First-principles data

At the r²SCAN+rVV10 level, a free-standing 2D crystal of ordered HfS0.5SeTe0.5 (Pm, monoclinic) (1 layer) shows a calculated VBM–CBM gap of 0.41 eV.
According to PET-OMat-S (machine-learned potential), a neutral vacancy on the W sublattice in NbWS4 (P-6m2, hexagonal) (24-atom cell, from the pure elements) (remark: doubtful: it includes the strain energy of another functional's geometry) has a formation energy of 6.05 eV.
At the LDA (VWN) level, a (110)-oriented beta-elemental tin surface (6.3 Å film) (remark: doubtful) shows a near-Fermi-level density of states (DOS, window half-width ≈ 0.2 eV) of 0.974 states/eV per atom.
At the rSCAN level, a (11-20)-oriented ordered Cd0.5Zn0.5Se surface (R3m, rhombohedral) (8.4 Å film) (remark: doubtful: it includes the strain energy of another functional's geometry) shows an E_surf of 0.33 J m-2.
According to SevenNet-l3i5 (machine-learned potential), neodymium(II) oxide (NdO) (Fm-3m, cubic) has a volume per atom of 16.1 A^3/atom.
At the DFT-PBEsol level, Hf2TiN2 (P2/m, monoclinic) shows a heat of formation of -1.58 eV/atom.
At the DFT-PBE level, a neutral In antisite on the Y site in YInN2 (P4/mmm, tetragonal) (32-atom cell) shows a near-Fermi-level density of states (DOS, window half-width ≈ 0.4 eV) of 0.053 states/eV per atom.
According to DFT (r2SCAN), the (11-20) surface of ScNbC2 (R-3m) (8.0 Å film) has a calculated VBM–CBM gap of 0.00 eV.
According to hybrid DFT (HSE06), F substituting for O (site 3 of 3) in SbPO5 (C2/c) (1 in 20) has a calculated largest energy gap near the Fermi level of 2.727 eV, a calculated HOMO-LUMO gap of 1.104 eV and a maximum spin magnetic moment on a single atom of 0.302 Bohr magnetons.
According to DFT-PBE, a neutral N interstitial in γ-MoC (P-6m2) (36-atom cell) has a near-Fermi-level density of states (DOS, window half-width ≈ 0.4 eV) of 0.228 states/eV per atom.
According to DFT-PBE, a neutral vacancy on the Ga sublattice in ordered LaGa0.5Al0.5O3 (C2/m, monoclinic) (40-atom cell) has a net μ_spin per cell of 2.999 Bohr magnetons and a maximum spin magnetic moment on a single atom of 0.315 Bohr magnetons.
According to LAK, the (110) surface of Sn2S3Se (Imm2) (15.7 Å film) has an EA of 5.11 eV.
At the BLYP level, a (0001)-oriented hexagonal copper(II) sulphide surface (13.7 Å film) shows an E_surf of 0.46 J m-2.
According to DFT-PBEsol, a free-standing 2D crystal of ordered TaMoSe2.5S1.5 has an E_vac − E_F of 5.59 eV.
According to DFT (LDA), a neutral vacancy on the O sublattice in cubic antiperovskite Na3OCl (40-atom cell) has a calculated HOMO-LUMO gap of 1.120 eV.
According to HSE06+D3(BJ)-ATM, rutile vanadium(IV) oxide (P4_2/mnm, tetragonal) has a maximum spin magnetic moment on a single atom of 0.826 Bohr magnetons.